Computed values

When Sr3CaAl8 [P3m1] is calculated with BEEF-vdW, the density of states within about 0.4 eV of the Fermi level is 0.489 states/eV per atom.
When Mg15Y [P-6m2] is calculated with r²SCAN, the density of states within about 0.4 eV of the Fermi level is 0.454 states/eV per atom.
When Y4PdGa12 [Im-3m] is calculated with r²SCAN+D3(BJ), the density of states within about 0.4 eV of the Fermi level is 0.243 states/eV per atom.
We ran HSE on TaNi [P4/nmm] and found that its density of states within about 0.4 eV of the Fermi level is 0.394 states/eV per atom.
We ran r²SCAN on Ni12Sn3Sb [P4/mmm] and found that its density of states within about 0.4 eV of the Fermi level is 0.604 states/eV per atom.
We ran SG4 on Ag-site Li (Li(Ag)) (14-fold site) in La4PdAg3 [P4/mmm] (1 in 12) and found that its density of states within about 0.4 eV of the Fermi level is 1.038 states/eV per atom.
We ran GGA-PBEsol on Al-site Si (Si(Al)) in CuAl2O4 [I41/amd] (1 in 8) and found that its density of states within about 0.4 eV of the Fermi level is 0.460 states/eV per atom, its spin polarisation near the Fermi level is -70.13 %, its net spin moment of the cell is 3 μB and its largest spin moment on one atom is 0.534 μB.
When Sr2MgIn7 [P-4m2] is calculated with r²SCAN+SOC, the density of states within about 0.4 eV of the Fermi level is 0.273 states/eV per atom.
When Ba2HfFeO6 [Fm-3m] is calculated with r²SCAN+rVV10, the density of states within about 0.4 eV of the Fermi level is 0.158 states/eV per atom, the spin polarisation near the Fermi level is 98.19 % and the largest spin moment on one atom is 3.481 μB.
When Mg-site Co (Co(Mg)) in MgY2N [P63/mmc] (1 in 8) is calculated with GGA-PBEsol, the density of states within about 0.4 eV of the Fermi level is 0.850 states/eV per atom, the spin polarisation near the Fermi level is -4.79 %, the net spin moment of the cell is 0.695 μB and the largest spin moment on one atom is 1.154 μB.
When Se-site As (As(Se)) in Cu2InSeS2 [Cc] (1 in 6) is calculated with r²SCAN, the density of states within about 0.4 eV of the Fermi level is 0.460 states/eV per atom.
When V2P [Pnma] is calculated with r²SCAN+SOC, the density of states within about 0.4 eV of the Fermi level is 0.749 states/eV per atom.
When Ta2Ru5Rh [Amm2] is calculated with r²SCAN+SOC, the density of states within about 0.4 eV of the Fermi level is 1.016 states/eV per atom.
We ran GGA-PBEsol on Ta4NbW11 [P-4m2] and found that its density of states within about 0.4 eV of the Fermi level is 0.470 states/eV per atom, its shear modulus (Hill average) is 117.1 GPa, its Young's modulus (Hill average) is 309.0 GPa, its elastic constant C11 is 437.9 GPa, its elastic constant C12 is 224.0 GPa and its elastic constant C13 is 193.3 GPa.
When a neutral Nb monovacancy (V(Nb)) (next to 1 C and 5 N) in Ti5Nb3C2N6 [Pm] (32-atom cell) is calculated with GGA-PBEsol, the density of states within about 0.4 eV of the Fermi level is 0.359 states/eV per atom.
When Te-site I (I(Te)) (site 3 of 4) in WMo2VTe8 [Pmm2] (1 in 16) is calculated with BEEF-vdW, the density of states within about 0.4 eV of the Fermi level is 0.287 states/eV per atom, the spin polarisation near the Fermi level is -14.42 %, the net spin moment of the cell is 0.805 μB and the largest spin moment on one atom is 0.715 μB.